Calculated properties

1. Nb5Si3 in P6_3/mcm, point defect Hf(Nb) (8-fold site), with 5% hafnium: HSE06 hybrid DFT density of states within about 0.4 eV of the Fermi level 0.542 states/eV per atom
2. InGa2AlO6 in R-3, (11-20) surface, 7.8 Å film: r2SCAN+D4 surface energy 1.58 J/m2
3. CdSnCl6 in R-3, (10-10) surface, 9.0 Å film: revTPSS electron affinity 5.76 eV
4. ordered Zr0.5Ti0.5O2, thin (110)-oriented layer, ~7 Å slab cut parallel to the {100} planes of the tetragonal parent structure: DFT (PBEsol) ionization energy 7.49 eV
5. TaSnTiS6 in Cm, neutral point defect V(S) (next to 2 Sn and 1 Ti), simulation box of 27 atoms: r2SCAN-L density of states within about 0.4 eV of the Fermi level 0.289 states/eV per atom
6. CsPbBr3 in R-3c, Ga substituting for Pb, 1 in 6: HSE06 hybrid DFT calculated gap between filled and empty levels 0.000 eV
7. IrKS2, thin (11-20)-oriented layer, around 11 Å in thickness, indices relative to the ordered structure's axes, outermost K exchanged for Ag: HSE06 hybrid DFT electron affinity 4.14 eV
8. half-Heusler RhTiSb: DFT (PBEsol) lowest optical phonon at the zone centre (negative if imaginary) 208.7 cm⁻¹
9. Al5As3Se3 in Pm: r2SCAN+rVV10 calculated widest gap near the Fermi level 1.607 eV, calculated gap between filled and empty levels 1.607 eV
10. CoNi3Au2Cu2N2 in Fmmm: DFT (PBEsol) volume 11.0 Å³/atom
11. ordered Ga0.8Al0.2Sb in I-4m2, point defect Ge(Sb) (site 1 of 3), 1 of 15 replaced: HSE06 hybrid DFT substitution energy 1.07 eV
12. AuAg4, (001) film, about 10 Å thick ({100} on the underlying cubic axes), with Li for the outermost Ag: HSE12+SOC work function 2.84 eV